First-principles data

Crystal & Symmetry & Theory & Result \\
\hline
monoclinic C₆H₄Cl₂O₂S & P2₁/c & r2SCAN+rVV10 & mean Bader atomic volume of carbon 8.4 Å^3; mean Bader atomic volume of hydrogen 5.9 Å^3; mean Bader atomic volume of oxygen 13.5 Å^3; mean Bader atomic volume of sulfur 24.5 Å^3; mean Bader atomic volume of chlorine 30.7 Å^3 \\
orthorhombic Hf₃Fe₄Ge₂Si₂ & Immm & r2SCAN & mean Bader atomic volume of hafnium 13.7 Å^3; mean Bader atomic volume of iron 12.8 Å^3; mean Bader atomic volume of germanium 19.8 Å^3; mean Bader atomic volume of silicon 15.3 Å^3 \\
HP2-silicon(IV) sulfide & - & r2SCAN & mean Bader atomic volume of silicon 5.9 Å^3; mean Bader atomic volume of sulfur 31.2 Å^3 \\
rhombohedral Fr₂LiCr₃F₁₂ & R3̄m & r2SCAN+U & mean Bader atomic volume of francium 39.6 Å^3; mean Bader atomic volume of lithium 3.0 Å^3; mean Bader atomic volume of chromium 7.5 Å^3; mean Bader atomic volume of fluorine 14.1 Å^3 \\
monoclinic Bi₃O₅ & C2/m & r2SCAN & mean Bader atomic volume of bismuth 19.0 Å^3; mean Bader atomic volume of oxygen 14.6 Å^3 \\
monoclinic RbNa₂In₃I₆ & C2/m & r2SCAN+rVV10 & mean Bader atomic volume of rubidium 29.1 Å^3; mean Bader atomic volume of sodium 10.7 Å^3; mean Bader atomic volume of indium 33.6 Å^3; mean Bader atomic volume of iodine 54.3 Å^3 \\
Ca2Cu5Au12 & R-3m & r2SCAN & mean Bader atomic volume of calcium 14.2 Å^3; mean Bader atomic volume of copper 12.2 Å^3; mean Bader atomic volume of gold 20.8 Å^3 \\
monoclinic Cu₂CdSiSe₂S₂ & C2 & r2SCAN & mean Bader atomic volume of copper 14.5 Å^3; mean Bader atomic volume of cadmium 20.2 Å^3; mean Bader atomic volume of silicon 7.6 Å^3; mean Bader atomic volume of selenium 28.9 Å^3; mean Bader atomic volume of sulfur 25.3 Å^3 \\
rhombohedral Sr₂Cu₁₅Ga₂ & R3̄m & r2SCAN & mean Bader atomic volume of strontium 17.0 Å^3; mean Bader atomic volume of copper 14.0 Å^3; mean Bader atomic volume of gallium 14.8 Å^3 \\
tetragonal YSc₂Ag₃ & P4/mmm & r2SCAN & mean Bader atomic volume of yttrium 17.1 Å^3; mean Bader atomic volume of scandium 12.2 Å^3; mean Bader atomic volume of silver 28.5 Å^3 \\
monoclinic Ca₂Mg₃Ag₂ & C2/m & r2SCAN & mean Bader atomic volume of calcium 16.5 Å^3; mean Bader atomic volume of magnesium 15.3 Å^3; mean Bader atomic volume of silver 47.1 Å^3 \\
YCoSn2 & P-1 & r2SCAN & mean Bader atomic volume of yttrium 17.1 Å^3; mean Bader atomic volume of cobalt 17.2 Å^3; mean Bader atomic volume of tin 27.0 Å^3 \\
orthorhombic TiV₂Al₃ & Cmmm & r2SCAN & mean Bader atomic volume of titanium 12.1 Å^3; mean Bader atomic volume of vanadium 14.3 Å^3; mean Bader atomic volume of aluminum 16.8 Å^3 \\
orthorhombic Y₂Zr₂₄O₅₁ & Pmm2 & r2SCAN & mean Bader atomic volume of yttrium 13.5 Å^3; mean Bader atomic volume of zirconium 9.9 Å^3; mean Bader atomic volume of oxygen 12.2 Å^3 \\
triclinic C₉H₁₈N₄O₂ & P1̄ & r2SCAN+rVV10 & mean Bader atomic volume of carbon 7.2 Å^3; mean Bader atomic volume of hydrogen 5.7 Å^3; mean Bader atomic volume of oxygen 17.3 Å^3; mean Bader atomic volume of nitrogen 12.8 Å^3 \\
tetragonal Ba₃Ag₂Zn & P4/mmm & r2SCAN & mean Bader atomic volume of barium 30.7 Å^3; mean Bader atomic volume of silver 38.1 Å^3; mean Bader atomic volume of zinc 36.4 Å^3 \\
TeSO4 & Ima2 & r2SCAN & mean Bader atomic volume of tellurium 16.4 Å^3; mean Bader atomic volume of sulfur 12.7 Å^3; mean Bader atomic volume of oxygen 15.3 Å^3 \\
orthorhombic La₄RuGe₃ & Pmm2 & r2SCAN & mean Bader atomic volume of lanthanum 24.8 Å^3; mean Bader atomic volume of ruthenium 24.7 Å^3; mean Bader atomic volume of germanium 28.4 Å^3 \\
monoclinic RbAu(N₃)₄ & C2/c & r2SCAN & mean Bader atomic volume of rubidium 26.9 Å^3; mean Bader atomic volume of gold 21.9 Å^3; mean Bader atomic volume of nitrogen 14.7 Å^3 \\
argyrodite-type Ag₇TaS₆ & Pc & r2SCAN & mean Bader atomic volume of silver 19.9 Å^3; mean Bader atomic volume of tantalum 13.7 Å^3; mean Bader atomic volume of sulfur 24.4 Å^3 \\
HfCo2Si2 & I4/mmm & r2SCAN & mean Bader atomic volume of hafnium 13.2 Å^3; mean Bader atomic volume of cobalt 12.8 Å^3; mean Bader atomic volume of silicon 13.3 Å^3 \\
cubic Rb₂AgGaF₆ & Fm3̄m & r2SCAN & mean Bader atomic volume of rubidium 24.5 Å^3; mean Bader atomic volume of silver 18.3 Å^3; mean Bader atomic volume of gallium 6.4 Å^3; mean Bader atomic volume of fluorine 14.3 Å^3 \\
orthorhombic Ti₂Pd₈P & Immm & r2SCAN & mean Bader atomic volume of titanium 9.7 Å^3; mean Bader atomic volume of palladium 16.7 Å^3; mean Bader atomic volume of phosphorus 12.1 Å^3 \\
tetragonal La₅AlTe₄ & I4/m & r2SCAN+rVV10 & mean Bader atomic volume of lanthanum 25.4 Å^3; mean Bader atomic volume of aluminum 40.2 Å^3; mean Bader atomic volume of tellurium 42.7 Å^3 \\